Within vdW-DF-cx, Co₃NiGe₂ [Pm] (remark: doubtful: it includes the strain energy of another functional's geometry) is found to have an enthalpy of formation of -0.16 eV per atom. EuHo₂O₄ [Pnma] was studied in PBE+U, where its enthalpy of formation equals -3.76 eV per atom. YInGaN₃ [Imm2] was studied in PET-OMAD-S (machine-learned potential), where its enthalpy of formation equals -0.56 eV per atom. ordered In₀.₁₂₅Ga₀.₈₇₅Sb [P3m1] was studied in LAK (remark: doubtful: it includes the strain energy of another functional's geometry), where its enthalpy of formation equals -0.22 eV per atom. Within MACE-MPA-0 (machine-learned potential), SnVS₄ [P6̄m2] (remark: doubtful: it includes the strain energy of another functional's geometry) is found to have an enthalpy of formation of -0.37 eV per atom. Pb₃ZrPtO₇ [I4mm] was studied in r²SCAN (remark: doubtful: it includes the strain energy of another functional's geometry), where its enthalpy of formation equals -1.63 eV per atom. Within WC, ordered Al₀.₇₅In₀.₂₅N [Pm3̄m] (remark: doubtful: it includes the strain energy of another functional's geometry) is found to have an enthalpy of formation of -0.73 eV per atom. Cd₂PbSnS₄ [Cmmm] was studied in r2SCAN+SOC (remark: doubtful: it includes the strain energy of another functional's geometry), where its enthalpy of formation equals -0.56 eV per atom. Within PBE+D3(BJ), Zr2S2SeTe [P3m1] is found to have an enthalpy of formation of -1.23 eV per atom. Within RPBE, rh-In₂O₃ (remark: doubtful: it includes the strain energy of another functional's geometry) is found to have an enthalpy of formation of -1.36 eV per atom. When it is measured, the formation enthalpy is -925.92 kJ/mol (α, 298 K). Within PBE, V₂RuFe₃P₁₂ [P2/m] is found to have an enthalpy of formation of -0.45 eV per atom. Within optB88-vdW, LiScZn₄Ge₄ [P4mm] is found to have an enthalpy of formation of -0.09 eV per atom. K8GaNbO8 [C2/m] was studied in SevenNet-l3i5 (machine-learned potential), where its enthalpy of formation equals -1.50 eV per atom. Within LDA, CuCl₂ [P4/mmm] is found to have an enthalpy of formation of -0.38 eV per atom. Experimentally, CuCl2 (C2/m) has a formation enthalpy of -220.1 kJ/mol (298 K). GeSi3O8 [Fmm2] was studied in PBE (remark: doubtful: it includes the strain energy of another functional's geometry), where its enthalpy of formation equals -2.49 eV per atom. Within PBE+D3(BJ), ordered SnS₁.₅Se₀.₅ [P3m1] is found to have an enthalpy of formation of -0.24 eV per atom. CuInAsCl [R3m] was studied in PBE+D3(BJ), where its enthalpy of formation equals -0.07 eV per atom. GeSn₆C [Pm] was studied in PBEsol, where its enthalpy of formation equals 0.39 eV per atom. Within PET-OMAD-S+D3(BJ) (machine-learned potential), ordered In₀.₅Ga₀.₅Te [P6̄m2] is found to have an enthalpy of formation of -0.22 eV per atom. Cu₅NiSn₂ [Pmm2] was studied in PBEsol, where its enthalpy of formation equals -0.06 eV per atom. Within LDA, Sc₆InN₇ [Immm] (remark: doubtful: it includes the strain energy of another functional's geometry) is found to have an enthalpy of formation of -1.96 eV per atom. ordered MgGe₀.₅Si₀.₅O₃ [R3] was studied in r²SCAN (remark: doubtful: it includes the strain energy of another functional's geometry), where its enthalpy of formation equals -2.69 eV per atom. Within LDA, VTiSi₂ [Pmmm] is found to have an enthalpy of formation of -0.48 eV per atom. Within PBE, Ta₂O₅ [Pmmn] (remark: doubtful: it includes the strain energy of another functional's geometry) is found to have an enthalpy of formation of -2.94 eV per atom. When Ta2O5 (β, orthorhombic) is measured, the formation enthalpy is -2047.3 kJ/mol. B2 CoFe [Pm3̄m] was studied in PBE (remark: doubtful: it includes the strain energy of another functional's geometry), where its enthalpy of formation equals -0.05 eV per atom. Within RPBE, In₃BP₄ [Pmmm] (remark: doubtful: it relaxed to a cell whose proportions differ from the given one's by over 8%) is found to have an enthalpy of formation of 0.48 eV per atom. Within PET-OMAD-S (machine-learned potential), KTi2CP [P4mm] is found to have an enthalpy of formation of -0.44 eV per atom. FePtNi₆ [P4/mmm] was studied in PBEsol, where its enthalpy of formation equals -0.06 eV per atom. Within r²SCAN, Li₂NbSe₂ [Fmm2] is found to have an enthalpy of formation of -0.81 eV per atom. Within PBEsol, GeO2 [I41/amd] is found to have an enthalpy of formation of -1.72 eV per atom. Measurements on GeO2 (amorphous) find a formation enthalpy of -128.4 kcal/mol, or -1.856 eV/atom (298 K). NiAg [R3̄m] was studied in r²SCAN (remark: doubtful: it includes the strain energy of another functional's geometry), where its enthalpy of formation equals 0.32 eV per atom. Within PBE, Pb2ZrSiO6 [Amm2] is found to have an enthalpy of formation of -2.26 eV per atom.